Calculated properties

formula; space group; functional; theoretical minimum vertical band gap [eV]
TlLi₂PO₄; I4̄2m, tetragonal; DFT (LDA); 3.338